Q: What does r2SCAN give for C on Si's site next to Hf on Si's site in α-quartz SiO2 (P3221) (charge 0)?
A: The Bader charge of Si (one atom 4.7 Å from the defect's centre) is 3.22 e.

Q: What does ωB97M-V without VV10//ωB97X-D3(BJ) give for gaseous ClNO (name: nitrosyl chloride)?
A: The dipole moment is 1.74 D.

Task: estimate the HSE06 on r2SCAN geometries result for an O atom (bonded to 3 In and 1 Zn at 1.96 to 2.52 Å) in amorphous phase of In-Ga-Zn-O with 1:1:2 cation stoichiometry (quenched, defect-free, sample ID 5) (remark: such values missed their lab check; a learned potential made the glass).
Answer: quadrupole coupling C_Q of ¹⁷O -2.04 MHz

Task: estimate the r2SCAN+rVV10 result for tricarbonyl(trimethylenemethane)ruthenium adsorbed on a full inhibitor layer of butylphosphonic acid (bound by BuPO3H2 + OH* → PC4H10O3* + H2O; 4.5 per nm²), less one molecule per cell, on hydroxylated m-ZrO2(-111) with 4.5 bridging OH/nm² (surface cell area 1.33 nm²) (remark: the reference layer relaxed to a lower form).
Answer: shortest distance from the molecule's O to an inhibitor's H 2.69 Å, height of the precursor's Ru above the undisturbed layer's top heavy atom 0.1 Å and net Bader charge of the adsorbed molecule -0.02 e

Q: What does a collision-limit estimate on ωB97M-V//PBE0-D3(BJ) give for the gas-phase reaction RhCp(CO)(PH3) → RhCp(CO) + PH3 (remark: not checked against measurements; a ground state's spin is unsure)?
A: The log10 of an upper bound on the high-pressure rate constant in s⁻¹ (200 °C) is -2.8, the log10 of an upper bound on the high-pressure rate constant in s⁻¹ (300 °C) is 0.8 and the log10 of an upper bound on the high-pressure rate constant in s⁻¹ (400 °C) is 3.4.

Task: estimate the r2SCAN result for Pca2₁ ZrO2 with 6.25% Sc on cation sites, compensated by vacancies on 1.56% of O sites ((001) layer strained biaxially by -1%, random alloy modelled by a single Zr30Sc2O63 SQS, no domain walls, long axis as 1 and polarization direction as 3, fluorite taken as the nonpolar reference) (remark: not checked against measurements).
Answer: elastic constant C44 81 GPa, elastic constant C55 83 GPa and elastic constant C66 120 GPa

Task: estimate the PBE0-D3(BJ)/SMD//B3LYP-D4 result for the aqueous-phase oxidation of GeH2(SiH3)-SiH3 (a cluster representing SiGe) at the Ge-Si bond by the HO2⁻ ion (1 further explicit water, etchant at 1 mol/L, multistep oxidation) (remark: this method missed its lab check; with so few waters the separated reactants lie too high, so the etchant seems too reactive).
Answer: Gibbs energy of the reactant complex relative to the separated reactants (25 °C) 26.3 kJ/mol, Gibbs energy of the first transition state relative to the separated reactants (Si-O forms, 25 °C) 31.0 kJ/mol, Gibbs energy of the intermediate relative to the separated reactants (with the bond whole, 25 °C) 0.8 kJ/mol, Gibbs energy of the second transition state relative to the separated reactants (Ge-O forms, Ge-Si breaks and O-O breaks, 25 °C) 25.2 kJ/mol and Gibbs energy of the product complex relative to the separated reactants (25 °C) -400.9 kJ/mol

Q: What does r2SCAN + T-matrix and Boltzmann transport give for a Zr-on-Ge substitution in zinc-blende GeSi (ordered approximant, 1e20 defects/cc, charge state 0, Zr in its relaxed off-site position) (remark: this method missed its lab check; the real, disordered material conducts heat much less well)?
A: The lattice thermal conductivity at 200 K is 58.0 W/(m K), the lattice thermal conductivity at 400 K is 34.9 W/(m K) and the lattice thermal conductivity at 600 K is 26.7 W/(m K).

Q: What does PBEsol + spin-orbit coupling + Landauer transport give for O at the grain boundary of a Σ7 (321)[-111] symmetric tilt bicrystal of bcc W (interstitial, 5.32 solute atoms/nm²) (remark: the same calculation in r2SCAN missed its lab check on pure metals' clean boundaries; the solute changed the boundary's structure; may not be converged)?
A: The specific resistance added to the clean boundary's is 0.61 fΩ m², the specific resistance is 1.89 fΩ m², the mean electron reflection probability is 59.4 % and the Landauer conductance per area is 0.3145 ×10¹⁵ S/m².

Q: What does r2SCAN give for oxygen interstitial (O_i) in amorphous In-Zn oxide with In:Zn = 1:2 (at a site where it rests at charge 0 as a peroxide ion, with O bonded to Zn at 1.99 Å, In at 2.13 Å, Zn at 2.45 Å, and O bonded to Zn at 2.08 Å, In at 2.30 Å, In at 2.31 Å) (remark: a learned potential made the glass; not checked against measurements, and a related check on crystals missed; the RPA puts such levels lower in energy; one site in one model; includes a lasting rearrangement of the glass)?
A: The transition level below conduction band (0/-2) is 0.62 eV.

Q: What does LDA give for zinc blende GaN co-doped with 25% Mg and 25% Zr on the cation sites (no applied stress, one SQS realization with cell contents Ga24Mg12Zr12N48) (remark: not checked against measurements)?
A: The energy relative to the wurtzite phase is 62.7 meV per formula unit.

Task: estimate the PBE0-D3(BJ) result for the gas-phase reaction Rh(Me-amd)(CO)2 → Rh(CO)2 + Me-amd (Me-amd: N,N'-dimethylacetamidinato).
Answer: Rh-N distance to the leaving ligand in the reactant 2.067 Å, total Wiberg-Mayer bond order to the leaving ligand 0.77, Bader charge on the leaving ligand in the reactant -0.40 e and electronic dissociation energy to unrelaxed fragments 432 kJ/mol

Q: What does RPBE on r2SCAN geometries give for vacancy-mediated Fe diffusion in tetragonal titanium trialuminide (I4/mmm, #139) (Al-site species + V_Al pair, chemical-potential range cut off by elemental precipitation or spontaneous vacancies, stability against other compounds not imposed) (remark: the same calculation in r2SCAN missed its lab check; an upper bound; diffusion in real samples may be far faster)?
A: The activation energy of diffusion with equilibrium vacancies (Ti-rich) is 2.48 eV and the activation energy of diffusion with equilibrium vacancies (Al-rich) is 3.00 eV.

Q: What does r2SCAN+rVV10 give for polar orthorhombic (Pca21) Hf0.5Zr0.5O2 with Y on 6.25% of the cation sites and compensating vacancies on 1.56% of the O sites ((001) film at 0% biaxial strain, one quasi-random Hf15Zr15Y2O63 cell, lowest unconstrained path found for polarization reversal in 32 formula units) (remark: not checked against measurements; the path passes a structure below both polar states)?
A: The switching barrier is 34.1 meV per formula unit.

Q: What does PBEsol give for the band of the bend of SiH bonded to three Si (2 modes per cell) at the reacting site before the step BH3(g) + H* → BH2* + H2(g) (at a surface Ge atom next to Si) on Si(001)-(2×1):H surface (2.4 nm² surface cell)?
A: The harmonic wavenumber (intensity-weighted mean) is 583 cm-1.

Task: estimate the r2SCAN+rVV10//rev-vdW-DF2 result for the reaction Si2H6* → 2 SiH3* on Si-terminated C49-TiSi2(021) (axes a < c < b) (remark: the same calculation in rev-vdW-DF2 missed its lab check; the path may rise further; only an estimate, as no saddle converged; further bonds break past the saddle).
Answer: activation barrier from the adsorbed reactant 0.18 eV and energy of the transition state relative to the gas-phase reactant -0.16 eV